Simulation summary

* In7Ga5S18 (Cm, #8): r2SCAN+rVV10 average volume per atom 22.6 Å3/atom